First-principles data

crystal  symmetry  functional  result
KCoCrSe<sub>3</sub>  P2<sub>1</sub>/m  r2SCAN meta-GGA  average Bader volume of K 21.7 Å^3; average Bader volume of Co 12.8 Å^3; average Bader volume of Cr 11.0 Å^3; average Bader volume of Se 32.1 Å^3
C<sub>15</sub>H<sub>13</sub>Cl<sub>3</sub>N<sub>4</sub>O<sub>3</sub>S  P-1  r2SCAN+rVV10  average Bader volume of C 8.3 Å^3; average Bader volume of H 5.9 Å^3; average Bader volume of O 14.5 Å^3; average Bader volume of N 14.1 Å^3; average Bader volume of S 29.8 Å^3; average Bader volume of Cl 31.5 Å^3
Hf2Sb2S7  Imm2  r2SCAN+rVV10  average Bader volume of Hf 12.5 Å^3; average Bader volume of Sb 26.8 Å^3; average Bader volume of S 26.0 Å^3
Pt2PdSn  P4/mmm  r2SCAN meta-GGA  average Bader volume of Pt 17.8 Å^3; average Bader volume of Pd 15.1 Å^3; average Bader volume of Sn 14.1 Å^3